DFT results

## ordered Hf0.5Ti0.5O2 (space group P2_1, No. 4)
PBE0 results
calculated smallest direct gap: 4.872 eV

## titanic chloride (space group P2/c, No. 13)
GLLB-SC results
calculated smallest direct gap: 4.044 eV

## niobium(IV) selenide, freestanding sheet
PBEsol results
work function: 5.58 eV

## Cu3Co4 (space group P3m1, No. 156), +4.5% shear deformation between [1-100] and [11-20]
PBEsol results
mean distance to the nearest neighbour: 2.405 Å
shortest distance from Cu to its first shell of neighbours: 2.422 Å
longest distance from Cu to its first shell of neighbours: 2.553 Å

## hafnium germanate (space group P-4m2, No. 115)
PW91 results
remark: doubtful: it includes the strain energy of another functional's geometry
formation energy: -2.36 eV/atom

## Ag5Li3 (space group P3m1, No. 156)
PBE results
volume: 17.4 Å³/atom

## L12 In3Y
PBEsol results
bulk modulus: 63 GPa

## SnAs2Te4 (space group I-4m2, No. 119)
PET-OMAD-S (machine-learned potential) results
remark: without LO-TO splitting
highest zone-center phonon: 136 cm-1